NbMo<sub>3</sub>S<sub>8</sub> [Pmm2], P substitutional on S (site 3 of 4), P doping level: 3.12% | r2SCAN+D3(BJ) | lattice parameter a 3.221 Å | length of lattice vector b 12.11 Å | cell length c 5.580 Å | average of the 3 shortest interatomic distances from the doping site 2.418 Å | change in cell volume per atom -0.227 %